{"compound": "V6Au", "space_group": "R-3", "system": "(10-10) surface, 16.1 Å film", "method": "r2SCAN+D3(BJ)-ATM+SOC", "remark": "doubtful: it includes the strain energy of another functional's geometry", "surface energy [J/m2]": 2.81}
{"compound": "CdSiP₂", "space_group": "No. 122", "system": "point defect Ni_{Cd}, 1/10 substitution", "method": "PBEsol0", "calculated energy gap between occupied and unoccupied states [eV]": 1.638}
{"compound": "ScYMg(0 0 1) surface", "space_group": "No. 129", "system": "13.8 Å thick film", "method": "r2SCAN meta-GGA", "mean NN distance [angstrom]": 3.261, "vertical distance between the film's topmost and bottommost nuclei [angstrom]": 11.44, "minimum nearest-neighbour distance [angstrom]": 3.114}
{"compound": "CoFe₅Mn₂", "space_group": "No. 187", "method": "MACE-MPA-0 (machine-learned potential)", "formation energy from the elements [eV atom⁻¹]": 0.06}
{"compound": "SrCaPt6Ga4", "space_group": "P6/mmm", "method": "DFT (PBEsol)", "formation energy from the elements [eV atom⁻¹]": -0.87}
{"compound": "Sn₂Ta(0001) surface", "space_group": "No. 181", "system": "7.4 Å thick film", "method": "HSE06 hybrid DFT", "electronic DOS in a window of about ±0.2 eV centered on the Fermi energy [states/eV per atom]": 0.846}
{"compound": "Ga₄Rh₅Fe", "space_group": "No. 123", "method": "PET-OMat-S (machine-learned potential)", "formation energy from the elements [eV atom⁻¹]": -0.55}
{"compound": "Ag7Al", "space_group": "P4/mmm", "system": "Ge substituting for Al, 1 in 4", "method": "OFR2", "electronic DOS in a window of about ±0.4 eV centered on the Fermi energy [states/eV per atom]": 0.295}
{"compound": "Sn₂Ni₂NbY", "space_group": "No. 160", "system": "neutral point defect V_{Nb}, 24-site supercell, all Δμ = 0 relative to the elemental phases", "method": "DFT (PBEsol)", "formation energy E_f [eV]": 3.29}
{"compound": "Al₂Fe", "space_group": "No. 123", "system": "point defect Cu_{Fe}, 1/8 substitution", "method": "r2SCAN meta-GGA", "remark": "doubtful", "substitution energy E_sub [eV]": 0.50}
{"compound": "Nb6AlSn", "space_group": "Pm-3", "method": "DFT (PBEsol)", "atomic volume [Å3/atom]": 17.6}
{"compound": "paramontroseite VO₂", "space_group": "No. 62", "system": "point defect Na_{V}, 1/8 substitution", "method": "DFT (PBEsol)", "unit-cell edge length a [angstrom]": 9.494, "b-axis lattice constant [angstrom]": 2.915, "cell length c [angstrom]": 4.879, "avg. dopant–NN distance (6 neighbors) [angstrom]": 2.271, "change in average atomic volume [%]": 7.654}
{"compound": "Hf2TaMoSi2", "space_group": "Pmn21", "system": "(100) surface, 5.3 Å film", "method": "DFT-LDA", "remark": "doubtful: it includes the strain energy of another functional's geometry", "surface energy [J/m2]": 3.02}
{"compound": "Al₅InP₃Sb₃", "space_group": "No. 156", "system": "point defect Pb_{In}, 1/4 substitution", "method": "PET-OMat-S+D3(BJ) (machine-learned potential)", "substitution energy E_sub [eV]": 0.44}
{"compound": "Al₃InN₃As", "space_group": "No. 6", "system": "point defect Ge_{As}, 1/4 substitution", "method": "r2SCAN meta-GGA", "unit-cell edge length a [angstrom]": 5.418, "b-axis lattice constant [angstrom]": 3.246, "cell length c [angstrom]": 6.385, "avg. dopant–NN distance (4 neighbors) [angstrom]": 2.497, "change in average atomic volume [%]": -0.178}
{"compound": "Mg2ZrIr3", "space_group": "P2/m", "system": "Hf substituting for Zr, 1 in 8", "method": "HSE06 hybrid DFT", "remark": "doubtful: it includes the strain energy of another functional's geometry", "substitution energy E_sub [eV]": -0.23}
{"compound": "Cu₃Gd₃Sb₄", "space_group": "No. 220", "system": "neutral point defect V_{Gd}, periodic cell with 40 atoms", "method": "DFT (PBEsol)", "average outward displacement of the defect's nearest neighbors [angstrom]": -0.036, "largest atomic shift in the host crystal [angstrom]": 0.094}
{"compound": "ordered Sn₀.₃Ge₀.₁Si₀.₆", "space_group": "No. 8", "system": "neutral point defect V_{Si} (site 2 of 6), 30-site supercell, all Δμ = 0 relative to the elemental phases", "method": "DFT (PBEsol)", "remark": "doubtful: a label or description may not fit the structure that was computed", "formation energy E_f [eV]": 1.24}
{"compound": "CoCu8", "space_group": "I4/mmm", "system": "(100) surface, 11.3 Å film", "method": "DFT-LDA", "remark": "doubtful: it includes the strain energy of another functional's geometry", "surface energy [J/m2]": 2.53}
{"compound": "MnCaF₆", "space_group": "No. 225", "system": "point defect Sb_{Ca}, 1/4 substitution", "method": "BEEF-vdW", "total magnetization of the cell [Bohr magnetons]": 15, "maximum atom-resolved spin moment [Bohr magnetons]": 3.666}
{"compound": "Rh₂CoFe₅", "space_group": "No. 139", "method": "HSE06 hybrid DFT", "net magnetic moment μ [Bohr magnetons per atom]": 2.39}
{"compound": "In₂CaSr₂As₄", "space_group": "No. 2", "system": "neutral point defect V_{Ca}, 36-site supercell, all Δμ = 0 relative to the elemental phases", "method": "DFT (PBEsol)", "remark": "doubtful: the cell's symmetry or starting geometry may have kept it from a lower structure", "formation energy E_f [eV]": 2.91}
{"compound": "AlHf₃C₂ MAX phase", "system": "neutral point defect V_{Hf} (3-fold site), 36-site supercell, all Δμ = 0 relative to the elemental phases", "method": "HSE06 hybrid DFT", "remark": "doubtful: it includes the strain energy of another functional's geometry", "formation energy E_f [eV]": 6.12}
{"compound": "ordered CsHgBrI₀.₅Cl₁.₅", "space_group": "No. 6", "method": "HSE12", "calculated band-gap energy [eV]": 3.59}
{"compound": "InCe₂Ge₂", "space_group": "No. 127", "system": "neutral point defect V_{Ce}, periodic cell with 30 atoms", "method": "DFT (PBEsol)", "remark": "doubtful", "total magnetization of the cell [Bohr magnetons]": 7.182}
{"compound": "ordered Sn₀.₂Ge₀.₈Te(0 1 0) surface", "space_group": "No. 8", "system": "4.2 Å thick film", "method": "rVV10", "remark": "doubtful: it includes the strain energy of another functional's geometry", "surface energy [J/m2]": 0.31}
{"compound": "TaMo4Se10", "space_group": "P1", "system": "sheet, 1 layer", "method": "r2SCAN+D3(BJ)", "calculated band-gap energy [eV]": 0.00}
{"compound": "In₃CuAg₃", "space_group": "No. 194", "method": "rev-vdW-DF2", "remark": "doubtful: it includes the strain energy of another functional's geometry", "formation energy from the elements [eV atom⁻¹]": 0.04}
{"compound": "Pd₂GdSi₂", "space_group": "No. 69", "method": "r2SCAN meta-GGA", "vL (polycrystal) [km/s]": 5.156, "polycrystalline transverse sound velocity [km/s]": 2.706, "θD from the mean sound velocity [K]": 349.3}
{"compound": "W₂V", "space_group": "No. 139", "system": "point defect Sn_{V}, 1/9 substitution", "method": "MACE-MPA-0 (machine-learned potential)", "substitution energy E_sub [eV]": 2.13}
{"compound": "ordered Cs₀.₅K₀.₅NaTe(101̄0) surface", "space_group": "No. 164", "system": "18.5 Å thick film", "method": "r2SCAN meta-GGA", "ionization energy [eV]": 4.16}
{"compound": "NbSiC₂", "space_group": "No. 31", "method": "MVS", "calculated band-gap energy [eV]": 0.00}